Simulation summary

Crystal	Space group	Method	Result
LaPdGa4	Cmcm	r2SCAN	4s-projected electron count per Ga site in the occupied bands 1.1; centre of gravity of the occupied Ga 4s states with respect to the Fermi energy -6.20 eV; 4p-projected electron count per Ga site in the occupied bands 1.9; centre of gravity of the occupied Ga 4p states with respect to the Fermi energy -3.20 eV
lanthanum cobalt antimonide (LaCoSb)	Cmcm, No. 63	r2SCAN	5d-projected electron count per La site in the occupied bands 2.3; centre of gravity of the occupied La 5d states with respect to the Fermi energy -2.18 eV; 4f-projected electron count per La site in the occupied bands 0.2; centre of gravity of the occupied La 4f states with respect to the Fermi energy -1.69 eV; 3d-projected electron count per Co site in the occupied bands 7.8; centre of gravity of the occupied Co 3d states with respect to the Fermi energy -2.04 eV
potassium lithium palladium fluoride (K₂LiPdF₆)	I4/mmm, No. 139	r2SCAN	electron DOS effective mass 3.1 mₑ; effective conduction band density of states (300 K) 1.4e+20 per cm³; CB1–CB2 separation within the CBM spin channel 0.53 eV; effective hole mass 26 mₑ; DOS effective mass m*_DOS (holes) 18 mₑ; effective density of states at the valence band edge at 300 K 2e+21 per cm³
AlPTe₄	P4̄2c, No. 112	r²SCAN+rVV10	5p-projected electron count per Te site in the occupied bands 4.2; tellurium 5p band centre (filled states only, valence band top at zero) -2.37 eV